compound & symmetry & method & remark & result \\
\hline
orthorhombic LaInSnBi & Pmmm, No. 47 & r2SCAN+rVV10 & - & average Bader volume of La 23.4 Å3; average Bader volume of In 26.8 Å3; average Bader volume of Sn 30.2 Å3; average Bader volume of Bi 32.8 Å3 \\
cubic FeP3 & Im-3, No. 204 & r²SCAN & - & density of states at the Fermi energy 0.17 per eV per atom \\
Sr3MgSi2O8 & C2/c & r²SCAN & - & electric field gradient (EFG) V_zz at magnesium nuclei 0.88 ×10²¹ V/m²; η of the EFG at Mg 0.49; magnitude of the Mg quadrupole coupling constant 4.24 MHz; highest NQR transition frequency for Mg 1.22 MHz; electric field gradient (EFG) V_zz at silicon nuclei -2.49 ×10²¹ V/m²; η of the EFG at Si 0.49 \\
La5InAl5 & P-6m2 & r²SCAN & metallic, and in good metals electrons carry most of the heat & Wiedemann–Franz electronic thermal conductivity at 300 K 5.2 W/m·K; ratio of bulk to shear moduli (K/G) 1.78; P-wave velocity V_P 4.27 km s⁻¹; speed of sound (transverse waves) 2.42 km s⁻¹; average sound velocity 2.69 km s⁻¹; characteristic Debye temperature Θ 269 K; κ_min 0.57 W/m·K \\
HfPtZn2 & Cmcm & r²SCAN & - & optical absorption per unit volume of a small spherical particle in water between 400 and 700 nm 18 μm²/μm³; optical absorption per unit volume of a small spherical particle in water between 700 and 1350 nm 4.5 μm²/μm³ \\
Sr6PN2F3 & C2/m & r2SCAN shifted to the HSE06 gap & - & refractive index in the long-wavelength limit 2.14; electronic dielectric constant 4.60; real part of the complex refractive index at 589 nm 2.40; static electronic birefringence 0.053; Δn at 589 nm 0.117; direct optical absorption onset E_onset at 1 μm⁻¹ 2.21 eV \\
tetragonal Sc3CoZn2 & P4/mmm, No. 123 & r²SCAN & - & magnetisation μ_0M 0.045 T; spin polarisation P(E_F) 11 % \\
cubic NaCa2TcH6 & Fm-3m, No. 225 & r²SCAN & - & enthalpy of formation -0.53 eV per atom \\